DFT results

At the HISS level, an O vacancy near the interface of HfSiO4 on Si(001) (7.1 Å into the amorphous HfSiO4 from interface 1, the upper (001) face of Si against HfSiO4, at a site bonded to 2 Hf + 1 Si) (remark: one site in one model; shallow levels aren't counted; a nearby site is lower; a lower state of another sort isn't counted; a lower structure may be missing) shows a stable charge with the Fermi level at the VBM of Si of 2 e and a stable charge with the Fermi level at the CBM of Si of 0.00 e. According to PBEsol on rescaled r2SCAN geometries, a freestanding (0001) thin film (t = 1.08 nm) of Os (osmium) (space group P6₃/mmc) (5-atomic-layer slab, ordered Cl adsorption on the top side at a coverage of 7.7 × 10¹⁴ atoms/cm², conduction along [112̄0] at 300 K) (remark: not checked against measurements; the adsorbed atoms are so close that they probably repel and overlap) has a ballistic conductance per width (Fermi level shifted by -0.2 eV) of 14.5 G₀/nm, a ballistic conductance per width (Fermi level shifted by -0.1 eV) of 15.5 G₀/nm, a ballistic conductance per width (Fermi level shifted by +0.1 eV) of 16.1 G₀/nm and a ballistic conductance per width (Fermi level shifted by +0.2 eV) of 17.2 G₀/nm. At the DFT-r2SCAN level, CdS:Al (wurtzite, P6₃mc) with Al replacing 2.78% of the Cd atoms (5.5×10²⁰ cm⁻³) (periodic dopant array, charge state q = 0, cell fixed to the undoped r2SCAN+rVV10 lattice, no SOC) (remark: the same calculation in HSE06 missed its lab check) shows a rise of the absorption edge (undoped host with as many electrons in rigid bands) of 1.090 eV, an optical effective mass (undoped host with as many electrons in rigid bands) of 0.375 m_e and a unscreened plasma energy (undoped host with as many electrons in rigid bands) of 1.43 eV. According to DFT-r2SCAN, a N-on-O substitution adjacent to a N-on-O substitution in c-indium oxide (charge +2, C2 symmetry, local vibrational mode: the only one, mainly a stretch of N-N) has a share of the mode's kinetic energy (on one of the defect's two N) of 0.50, a share of the mode's kinetic energy (on the other of the defect's two N) of 0.50 and an angle of the motion from a ⟨110⟩ direction (for the other of the defect's two N) of 3 degrees. According to PBEsol on HSE06 geometries, a B-on-Si substitution adjacent to a N-on-O substitution in zircon-type hafnium silicate (charge +3, spin 1/2, about C1 symmetry, nucleus: Si with 4 O at 1.62 to 1.64 Å, 3.06 Å from the atom with the most spin) has a net spin on the atom (in its Voronoi cell) of 0.001 electrons. At the DFT-r2SCAN level, a B-on-C substitution adjacent to a Cl-on-C substitution in 4H-silicon carbide (space group P6₃mc) (energetically preferred configuration in each charge state) (remark: not checked against measurements) shows a relaxation volume (charge 0) of 16.8 Å³, a slope of the formation energy with tensile biaxial strain in the (001) plane (charge 0) of -470 meV/%, a slope of the formation energy with tensile strain under uniaxial stress along [100] (charge 0, minimum over orientations) of -202 meV/% and a slope of the formation energy with tensile strain under uniaxial stress along [100] (charge 0, maximum over orientations) of -161 meV/%. According to r2SCAN-D4/SMD//B3LYP-D4 with no outer waters, the aqueous conversion of [Zr(C4H4O6)(OH)(H2O)4]⁺ (distorted pentagonal bipyramidal, singlet, ligand bound by 1 alcohol O and 1 carboxyl O, protonated at alcohol O and carboxyl O) to [Zr(C4H4O6)(OH)(H2O)5]⁺ (dodecahedral, singlet, ligand bound by 1 alcohol O and 1 carboxyl O, protonated at alcohol O and carboxyl O) (balanced by liquid water; ligand, in any protonation state: L-tartrate) (remark: not checked against measurements) has a standard Gibbs energy change at 25 °C of 14.7 kJ/mol. According to rev-vdW-DF2, the reaction MoH2Cp2* → MoH2(Cp)* + (Cp)* on Mo(321) precovered with 6.6 CO per nm² (cell cross-section 1.67 nm^2) (remark: this method missed its lab check on clean surfaces' barriers; the barrier may be too high, as the path starts above the reactants' lowest state) has an energy of the transition state relative to the gas-phase reactant of -3.08 eV and an energy of the transition state less that on the clean surface, both relative to the gas of 1.47 eV. According to r2SCAN molecular dynamics, the recoil ejection of AlF from the surface of F-modified α-Al₂O₃(0001) (O → 2 F, 7.3 nm⁻², from the bare surface) (single trajectory, E_recoil = 8.921 eV, AlF with its bridging ligands kicked collectively along the outward normal, 2 Al–O + 3 Al–F + 1 F–Al bonds to the surface, Al depth 1.30 Å below the top atom, cell area 1.37 nm², 0 K, leaving fragment = kicked atoms + ligands still attached − any lost) (remark: may be off, as the trajectory didn't conserve energy well) has a rise of the departing fragment (at 8.88 fs) of 0.52 Å, a rise of the departing fragment (at 19.06 fs) of 1.02 Å, a rise of the departing fragment (at 31.86 fs) of 1.53 Å, a rise of the departing fragment (at 47.88 fs) of 2.04 Å, a rise of the departing fragment (at 64.65 fs) of 2.51 Å and a rise of the departing fragment (at 84.25 fs) of 3.01 Å. According to rev-vdW-DF2, an ordered monolayer of the carboxylic acid C12H25NO2 (R-COOH → RCOO* + ½ H2, R = 11-aminoundecyl) on bare Pt(111) (4.28 molecules per nm², 2 per cell) (remark: this kind of calculation missed its lab check; such tilts were far too large) has a mean tilt of the tails from the surface normal of 43 degrees. According to RPBE//r2SCAN+rVV10, the ligand transfer F* + Si(CH3)3(OCH3) → OCH3* + SiF(CH3)3, which hands OCH3 to a top Li atom (originally bonded to 5 F) on (100) facet of LiF (1.18 nm^2 surface supercell) (remark: r2SCAN+rVV10 missed its lab check on barriers; a lower path may exist; a surface atom is also pulled from its site; the product has a lower form) has an overall barrier (largest rise from any state to a later one, desorption included) of 2.47 eV. According to PBEsol on HSE06 geometries, C on O's site next to W on Hf's site in monoclinic HfO2 (space group P21/c) (charge -1, spin 1/2, on the O site with 4 Hf at a mean 2.20 Å, about C1 symmetry) has a net spin on all the C atoms of -0.03 electrons, a net spin on all the Hf atoms of 0.07 electrons, a net spin on all the O atoms of 0.24 electrons and a net spin on all the W atoms of 0.72 electrons.